Computed values

Compound & Symmetry & Case & expt. & Theory & Remark & Result \\
\hline
hexagonal tungsten disilicide & P6$_2$22 & +0.8% uniaxial strain along [1-100] & unstrained WSi2 (CrSi2 type (C40), P6222): density 10.12 g/cm³ (X-ray density); unstrained WSi2 (hexagonal, P6222): a = 4.614, c = 6.414 Å & r2SCAN & - & lattice parameter along the a axis 4.608 angstrom; cell length c 6.595 angstrom; density 9.900 g cm⁻³; mean nearest-neighbor separation 2.560 angstrom; minimum first-shell distance around W 2.573 angstrom; longest W bond length in the first coordination shell 2.693 angstrom \\
Rb4K8SbAsBi2 & Imm2 & - & - & HSE06 & - & computed E$_g$ (direct) 0.490 eV \\
CrMn$_2$Pt & Fm$\bar{3}$m & - & - & vdW-DF-C09 & doubtful & net spin moment 1.2 μB/atom \\
KLaCl$_4$ & P4/mmm & - & - & PBEsol & - & G$_{Hill}$ 14.53 GPa; Young's modulus E in the Hill approximation 37.64 GPa; elastic stiffness constant C$_{11}$ 62.28 GPa; elastic stiffness constant C$_{12}$ 33.03 GPa; elastic stiffness constant C$_{13}$ 14.40 GPa \\
ordered Ta$_{0.5}$Nb$_{0.5}$N & Imm2 & +2.4% biaxial strain in the (001) plane & - & r2SCAN & - & volume per atom 11 Å³/atom \\
TaGeAs & P4/nmm & - & - & PET-OMat-S (machine-learned potential) & - & bulk modulus K 141 GPa \\
PdGeS$_2$Se & C2/m & -0.75% biaxial strain in the (010) plane & - & rev-vdW-DF2 & - & hole effective mass (harmonic mean over directions) 1.301 m0; strain energy per atom 0.453 meV atom⁻¹; mean in-plane normal stress in the tension-positive convention -0.328 GPa \\
Bi4S3Te3 & Cm & +1.5% biaxial strain in the (0001) plane & - & rev-vdW-DF2 & doubtful: it relaxed to a cell whose proportions differ from the given one's by over 8% & volume per atom 30 Å³/atom \\